Within DFT-LDA, tetragonal FeRu3Zn2Ge2 [I4mm] (remark: doubtful: it includes the strain energy of another functional's geometry) is found to have a ΔH_mix relative to Ru2ZnGe (P4/mmm) and Fe2ZnGe (P4/mmm) of 14.32 meV per atom. Within DFT-LDA, tetragonal FeRuZnGe [I4/mmm] (remark: doubtful: it includes the strain energy of another functional's geometry) is found to have a ΔH_mix relative to Ru2ZnGe (P4/mmm) and Fe2ZnGe (P4/mmm) of 27.21 meV per atom.